DFT results

## Ba₃Pd₇In₂ intermetallic in #12, Tl(In) defect, 1-in-6 replacement
HSE results
density of states within about 0.4 eV of the Fermi level: 0.344 states/eV per atom

## Pt3Ni3Ge2Si4 in Pmm2, Ga substituting for Si (site 3 of 4), 1 in 16
GGA-PBEsol results
density of states within about 0.4 eV of the Fermi level: 0.271 states/eV per atom

## Ni₃CuAl₄ intermetallic in #47, Zn(Al) defect (next to 8 Ni), 1-in-16 replacement
LDA results
density of states within about 0.4 eV of the Fermi level: 0.340 states/eV per atom

## ScPtIn2 in Cmcm
r2SCAN+SOC results
density of states within about 0.4 eV of the Fermi level: 0.409 states/eV per atom

## Sc4Ru2NiGa in R-3m
WC results
density of states within about 0.4 eV of the Fermi level: 0.563 states/eV per atom

## barium ruthenium nitride (Ba₃RuN₃) in #176, neutral V(N) defect, 28 atoms per supercell
HSEsol results
remark: doubtful: the cells may be in different spin or electronic states, so their differences needn't come from the stated change
density of states within about 0.4 eV of the Fermi level: 0.462 states/eV per atom

## Chevrel-phase Mo₆Se₈Sn, neutral V(Mo) defect, 30 atoms per supercell
OFR2 results
density of states within about 0.4 eV of the Fermi level: 0.472 states/eV per atom

## Sc₃Pd₂ intermetallic in #148, W(Sc) defect (10-fold site), 1-in-18 replacement
GGA-PBEsol results
density of states within about 0.4 eV of the Fermi level: 1.046 states/eV per atom